We ran HSE06 on r2SCAN geometries on an In atom (bonded to 6 O; 3.39 Å from the defect) at interstitial H (charge -1; as H on metal; nearest metals Zn at 1.7 Å, In at 1.9 Å, In at 2.3 Å, In at 3.1 Å and In at 3.4 Å) in amorphous oxide of In and Zn in the atomic ratio 5:1 (remark: such values missed their lab check, which had only other elements; a learned potential made the glass; usually not the lowest form at this charge) and found that its ¹¹⁵In quadrupolar coupling constant C_Q is -281 MHz.
When an In atom (bonded to 5 O; 3.93 Å from the defect) at an O vacancy with one H 2.3 Å away (charge -1; as H on metal; the missing O was bonded to 1 In and 2 Ga; the metals nearest to the vacant site are Ga at 1.5 Å, Zn at 1.6 Å, Zn at 2.3 Å, Ga at 2.5 Å and Ga at 3.0 Å) in non-crystalline InGaZnO₄ is calculated with r²SCAN (remark: such values missed their lab check, which had only other elements; a learned potential made the glass; metals trap two of the electrons, and in HSE06 such forms are almost never as stable as charge +1), the ¹¹⁵In quadrupolar coupling constant C_Q is 210 MHz and the quadrupolar asymmetry is 0.62.
When an In atom (bonded to 5 O and 1 H; to 6 O without the defect; 1.98 Å from the defect) at interstitial H (charge -1; as H on metal; nearest metals Ga at 1.6 Å, In at 2.0 Å, In at 3.1 Å, In at 3.3 Å and In at 3.4 Å) in amorphous oxide with a metal composition of In:Ga:Zn = 4:1:1 is calculated with r²SCAN (remark: such values missed their lab check, which had only other elements; a learned potential made the glass; usually not the lowest form at this charge; includes a lasting rearrangement of the glass), the ¹¹⁵In quadrupolar coupling constant C_Q is 204 MHz and the quadrupolar asymmetry is 0.18.
We ran LAK on r2SCAN geometries on an In atom (neighbours O at 2.04, 2.05, 2.14 and 2.31 Å; nearest metal Ga at 3.09 Å; 2.71 Å from the defect) at an O vacancy (charge +2; the missing O was bonded to 2 In and 1 Ga; nearest metals Ga at 2.1 Å, In at 2.5 Å, In at 2.7 Å, In at 3.1 Å and In at 3.2 Å) in amorphous In-Ga oxide (In:Ga = 3:1) (remark: such values missed their lab check, which had only other elements; a learned potential made the glass) and found that its ¹¹⁵In quadrupolar coupling constant C_Q is 448 MHz and its quadrupolar asymmetry is 0.63.